Computed values

Compound; Space group; Theory; Bulk modulus [GPa]
SrPd₂Al₂ intermetallic; I4/mmm; PBEsol; 75